First-principles data

Within DFT (r2SCAN), Cd2LaRh (space group Cmcm) (uniaxial strain ∥ [010]: +3%, transverse dimensions constant) is found to have a mean nearest-neighbour distance of 2.722 Å, a shortest Rh–neighbor distance in the first coordination shell of 2.599 Å and a longest Rh bond length in the first coordination shell of 3.253 Å. Within HLE17, Nb2PtSe6 (space group C2/m) (3 GPa) is found to have a density of states within about 0.2 eV of the Fermi energy of 0.162 states/eV per atom.